Computed values

r2SCAN gives perovskite CaCrO₃ an atomic volume of 10.4 Å3/atom.